Calculated properties

formula, case, method, remark, result
bare Ir(111) surface, "Cl atom (bonded to Ga, and to Ir of the surface; one of 2 alike) of intact adsorbed GaCl3, coverage 0.98 per nm²", r2SCAN on r2SCAN+rVV10 geometries, "at best metastable, as a reacted form is lower", "initial-state Bader charge of Cl (no core hole) -0.47 e; QTAIM charge of Cl in the presence of the core hole, including the hole's charge 0.01 e; adsorbate Bader electron gain in the core-hole state (overstates charge transfer) 0.62"
"dehydrated a-SiO₂ surface carrying free OH groups (1.4 per nm²) alongside strained, exposed Si atoms", "Cl atom (bonded to B; one of 3 alike) of intact adsorbed BCl3, coverage 0.69 per nm²", r2SCAN on r2SCAN+rVV10 geometries, "one small patch, and a learned potential made the glass; the surface is metastable, as it has a lower form; at best metastable, as a reacted form is lower", "initial-state Bader charge of Cl (no core hole) -0.71 e; QTAIM charge of Cl in the presence of the core hole, including the hole's charge 0.04 e; adsorbate Bader electron gain in the core-hole state (overstates charge transfer) 0.09; highest minus lowest initial-state Cl 2p3/2 core-level shift (CLS) among like atoms 0.28 eV"
"Si(100)-(2×1), with one OH and one H on each dimer, and every OH on the same side of the row", "Cl atom (bonded to Ta; one of 5 alike) of intact adsorbed TaCl5, coverage 0.85 per nm²", r2SCAN on r2SCAN+rVV10 geometries, -, "initial-state Bader charge of Cl (no core hole) -0.57 e; QTAIM charge of Cl in the presence of the core hole, including the hole's charge 0.05 e; adsorbate Bader electron gain in the core-hole state (overstates charge transfer) 0.12; highest minus lowest initial-state Cl 2p3/2 core-level shift (CLS) among like atoms 0.45 eV"
surface-hydroxylated m-HfO₂(1̄11) (2.3 OH_t and 2.3 OH_br per nm²), "Cl atom (in Cl3Hf; bonded to Hf) of the adsorbed product of the step O-H* + HfCl4 → O-HfCl3* + HCl, coverage 0.76 per nm²", r2SCAN on r2SCAN+rVV10 geometries, the product may have lower forms, "initial-state Bader charge of Cl (no core hole) -0.64 e; QTAIM charge of Cl in the presence of the core hole, including the hole's charge 0.10 e; adsorbate Bader electron gain in the core-hole state (overstates charge transfer) 0.23"